a C dangling bond (backed by three Si) with added S near the interface of SiO2 on the polar faces of 4H-SiC, 1.0 Å into the 4H-SiC from interface 2, the C face, (000-1), of 4H-SiC against SiO2; HSE06 hybrid DFT (remark: one site in one model; this method missed its lab check); isotropic hyperfine coupling constant A_iso of the 33S nucleus with the most spin density, charge state +1 17.7 MHz